At the rev-vdW-DF2 level, an ordered monolayer of the thiol C6HF5S (R-SH → RS* + ½ H2, R = pentafluorophenyl) on clean Al(111) (packing density 2.9 molecules/nm², 1 per supercell) (remark: this kind of calculation missed its lab check; such changes were mostly too negative; a thicker slab binds a little more weakly) shows a change in work function on coating of 0.63 eV.
At the rev-vdW-DF2 level, an ordered monolayer of the alkyne C20H38 (R-C≡CH → RCC* + ½ H2, R = octadecyl) on bare Ni(111) (3.85 molecules per nm², 1 per cell) (remark: this kind of calculation missed its lab check; such changes were mostly too negative) shows a change in work function on coating of -1.41 eV.
At the rev-vdW-DF2 level, an ordered monolayer of the aminosilane C8H21NSi (O-H* + R-SiMe2(NMe2) → O-SiMe2R* + HNMe2, R = butyl) on α-quartz SiO2(10-10) with 7.6 vicinal silanols per nm² (packing density 2.55 molecules/nm², 2 per supercell) (remark: this kind of calculation missed its lab check; such changes were mostly too negative) shows a change in work function on coating (the step in the vacuum level, with no band bending) of -1.11 eV.
At the rev-vdW-DF2 level, an ordered monolayer of the alcohol C10H5F17O (R-OH → RO* + ½ H2, R = 1H,1H,2H,2H-perfluorodecyl) on clean Ta(110) (packing density 3.26 molecules/nm², 1 per supercell) (remark: this kind of calculation missed its lab check; such changes were mostly too negative) shows a change in work function on coating of -0.01 eV.
According to optB88-vdW on rev-vdW-DF2 geometries, an ordered monolayer of the phosphonic acid C6H7O3P (R-PO(OH)2 → RPO3H* + H*, R = phenyl, H* on a surface anion) on uncovered (10-10) surface of hexagonal wurtzite-type ZnO (packing density 3.98 molecules/nm², 2 per supercell) (remark: this kind of calculation missed its lab check; such changes were mostly too negative; protons moved, so the layer isn't quite the equation's product) has a change in work function on coating (the step in the vacuum level, with no band bending) of -0.57 eV.
According to BEEF-vdW on rev-vdW-DF2 geometries, an ordered monolayer of the sulfonic acid C10H5F17O3S (R-SO3H → RSO3* + ½ H2, R = 1H,1H,2H,2H-perfluorodecyl) on bare (110) surface of RuAl (packing density 3.19 molecules/nm², 2 per supercell) (remark: this kind of calculation missed its lab check; r2SCAN+rVV10's magnetism here may be an artefact; such changes were mostly too negative) has a change in work function on coating of 0.64 eV.
According to r2SCAN+rVV10 on rev-vdW-DF2 geometries, an ordered monolayer of the amine C4H11N (R-NH2 → RNH2*, R = butyl) on bare (100) surface of MgO (packing density 4.55 molecules/nm², 2 per supercell) (remark: this kind of calculation missed its lab check; such changes were mostly too negative) has a change in work function on coating (the step in the vacuum level, with no band bending) of -1.54 eV.
According to r2SCAN+rVV10 on rev-vdW-DF2 geometries, an ordered monolayer of the alkyne C10H18 (R-C≡CH → RCC* + ½ H2, R = octyl) on clean Pt(111) (packing density 3.75 molecules/nm², 1 per supercell) (remark: this kind of calculation missed its lab check; such changes were mostly too negative) has a change in work function on coating of -2.37 eV.